{"formula": "MgO", "sg": "P63mc", "case": "(11-20) surface, 8.1 Å film", "xc": "HISS", "conduction band minimum below the vacuum level [eV]": 1.82, "experimental value": "MgO (Fm-3m): electron affinity 1 eV"}
{"formula": "Sc3Hf2ZrIr6", "sg": "Cmmm", "xc": "optB88-vdW", "N(E) within ~0.4 eV of EF [states/eV per atom]": 0.596}
{"formula": "AuNb8(100) slab", "sg": "No. 139", "case": "9.7 Å film", "xc": "r²SCAN", "E_surf [J/m2]": 2.92}
{"formula": "Ga2Ag3Au8(110) slab", "sg": "No. 65", "case": "20.9 Å film", "xc": "r²SCAN", "average distance from each atom to its closest neighbor [Å]": 2.658, "film thickness (nucleus to nucleus) [Å]": 19.20, "shortest interatomic contact [Å]": 2.489}